First-principles data

Bi2SnSe4 (space group R-3m) by r2SCAN+rVV10 → formation energy -0.44 eV atom⁻¹
Zr₈Si (space group I4/mmm) by r2SCAN → mean Zr Bader volume 21.2 Å³, mean Si Bader volume 25.8 Å³
YCe₅N₆ (space group C2/m) by r2SCAN → Drude plasma frequency 2.88 eV, √⟨v_F²⟩ 2.37 ×10⁵ m/s, ρ0λ product 20.3 ×10⁻¹⁶ Ω m², lowest Drude plasma frequency 2.85 eV, maximum Drude plasma frequency 2.90 eV, product of bulk resistivity and mean free path (ρ0λ) along the optimal axis 19.9 ×10⁻¹⁶ Ω m²
SnCuBiS₄ (space group Imma) by r2SCAN → λ_dip (reflectance) 700 nm, reflectance at the dip 28 %
SnLaGe (space group Cmcm) by r2SCAN → 400–700 nm absorption cross section per volume of a sphere in water in the small-particle limit 18 μm²/μm³, 700–1350 nm absorption cross section per volume of a sphere in water in the small-particle limit 4.2 μm²/μm³
AuPd₂Ca₃ (space group P4/mmm) by r2SCAN → ρλ figure of merit along the worst transport axis 21.6 ×10⁻¹⁶ Ω m²
Zn₃Rh₄Si (space group R-3m) by r2SCAN → ε″ (interband, 3 eV) 12, ε″ (interband, 5 eV) 4.5
Ag₅NaCl₁₂ (space group P-1) by r2SCAN+rVV10 → number of 4d electrons per silver atom in filled states 9.5, silver 4d band centre (filled states only, valence band top at zero) -3.53 eV, number of 3p electrons per chlorine atom in filled states 5.4, chlorine 3p band centre (filled states only, valence band top at zero) -2.41 eV
Y2Pt3AuAl4 (space group P-4m2) by r2SCAN → intensity reflection coefficient at 450 nm 53 %, intensity reflection coefficient at 550 nm 62 %, intensity reflection coefficient at 633 nm 63 %, intensity reflection coefficient at 650 nm 64 %
HgCrMoF6 (space group P-31c) by r2SCAN + spin-orbit coupling → MCA constant 0.97 MJ/m³, magnetocrystalline anisotropy energy 0.59 meV per magnetic atom, μ₀H_a 6.8 T, dimensionless magnetic hardness (κ) 3.10, theoretical maximum energy product 25 kJ/m³, spin magnetization 0.36 T
CaBr2·6H2O (space group P321) by r2SCAN+rVV10 → electron mass m* in the basal (ab) plane 0.42 m_e, effective mass of electrons along the crystallographic c axis 0.43 m_e
InCd₂Ba₆ (space group Fmmm) by r2SCAN → energy width ΔE of the hyperbolic window 0.00 eV, interband ε2 averaged over 800–2500 nm 23